First-principles data

r2SCAN+U predicts that CaCr4O8 [R-3m] has a net magnetic moment μ of 0.8 μB/atom.

r2SCAN+rVV10 shifted to the HSE06 gap predicts that K2Pd3Se4 [Fddd] has a refractive index along the a axis at 589 nm of 3.53, a refractive index along the b axis at 589 nm of 3.60 and a n (E ∥ c, λ = 589 nm) of 4.23.

r2SCAN gives Sr4NiGa3 [Pmm2] a lightness in the CIE L*a*b* color space of 75, a CIE 1976 a* coordinate of 2, a CIELAB b* (+ yellow, − blue) of 2 and a CIELAB chroma of 3.

r2SCAN+rVV10 predicts that Sr3Ce2UAs6 [C2/m] has a max. atomic-sphere spin moment m$_s$ of 1.63 μB.